{"compound": "monoclinic Sn2Ni4La3", "space_group": "C2/m", "method": "r²SCAN", "L* (CIELAB colour)": 77, "CIELAB a* (+ red, − green)": 2, "b* value": 4, "C*_ab": 4}